Crystal; Case; Method; Remark; Electronic reaction energy [eV]; Reaction free energy with each gas at 1 bar (200 °C) [eV]; Reaction free energy with each gas at 1 bar (300 °C) [eV]; Reaction free energy with each gas at 1 bar (400 °C) [eV]
reaction Ru(C2H5)Cp(CO)2(g) + 14 H2O(g) → Ru(s) + 7 CO2(g) + 2 CO(g) + 19 H2(g); -; RPBE//rev-vdW-DF2; this method missed its lab check, putting depositions too far uphill; 7.46; -2.84; -4.27; -5.75
reaction Cu(P(CH3)3)Cp(g) + 17/2 H2O2(g) → Cu(s) + P(CH3)3(g) + CO2(g) + 4 CO(g) + 11 H2O(g); -; optB88-vdW//rev-vdW-DF2; this method missed its lab check, putting depositions too far uphill; -22.82; -28.39; -29.46; -30.50
the reaction Rh(hfac)(CO)2(g) + 17/2 H2(g) → Rh(s) + 4 CO(g) + 3 CH4(g) + 6 HF(g); hfac: hexafluoroacetylacetonate; rev-vdW-DF2; this method missed its lab check, putting depositions too far uphill; -3.08; -5.55; -6.24; -6.91
reaction Ni(acac)2(g) + 8 H2O2(g) → Ni(s) + 10 CO2(g) + 15 H2(g); acac: acetylacetonate; rev-vdW-DF2; this method missed its lab check, putting depositions too far uphill; -18.84; -30.92; -32.82; -34.75
reaction Al(CH3CH(CH2)CH3)3(g) + NiCp(NO)(g) → NiAl(s) + 4/5 CpH(g) + CH3CH(CH3)CH3(g) + 2 CH3C(CH2)CH3(g) + CO(g) + 3/5 H2(g) + 1/2 N2(g); -; optB88-vdW//rev-vdW-DF2; this method missed its lab check, putting depositions too far uphill; -1.40; -4.52; -5.10; -5.68
reaction ZrCpCl3(g) + 2 [AlCl3]2(g) + 13/2 H2(g) → ZrAl3(s) + AlCl3(g) + CpH(g) + 12 HCl(g); -; RPBE//rev-vdW-DF2; this method missed its lab check, putting depositions too far uphill; 13.86; 10.62; 9.95; 9.30
reaction Co(Me-amd)2(g) + 2/3 Si3H8(g) → CoSi2(s) + 2 CH3CHNCH3(g) + 2 HCN(g) + 11/3 H2(g); Me-amd: N,N'-dimethylacetamidinate; RPBE//rev-vdW-DF2; this method missed its lab check, putting depositions too far uphill; 0.38; -3.77; -4.51; -5.25
reaction IrCp(CO)2(g) + 5/2 NH3(g) → Ir(s) + 5/2 C2H4(g) + 2 CO(g) + 5/4 H2(g) + 5/4 N2(g); -; rev-vdW-DF2; this method missed its lab check, putting depositions too far uphill; 3.16; 0.21; -0.30; -0.81
the reaction 3 Zr(CH3)2Cp2(g) + 2 SiCl4(g) → ZrSi2(s) + 2 ZrCl4(g) + 6 C2H4(g) + 12 C2H2(g); -; optB88-vdW//rev-vdW-DF2; this method missed its lab check, putting depositions too far uphill; 27.74; 14.59; 12.10; 9.62
the reaction MoH2Cp2(g) + 2 SiH3N(CH3)2(g) → MoSi2(s) + 2 CpH(g) + 2 CH3NCH2(g) + 4 H2(g); -; RPBE//rev-vdW-DF2; this method missed its lab check, putting depositions too far uphill; 0.86; -2.62; -3.27; -3.91
reaction TiCl4(g) + 11/2 SiH4(g) → TiSi2(s) + 1/2 SiCl2(g) + 3 SiH3Cl(g) + 13/2 H2(g); -; r2SCAN+rVV10//rev-vdW-DF2; this method missed its lab check, putting depositions too far uphill; 0.68; -1.34; -1.72; -2.12
the reaction WCl6(g) + 3/2 Si2H6(g) → W(s) + 3 SiCl2(g) + 9/2 H2(g); -; optB88-vdW//rev-vdW-DF2; this method missed its lab check, putting depositions too far uphill; 0.73; -2.81; -3.48; -4.15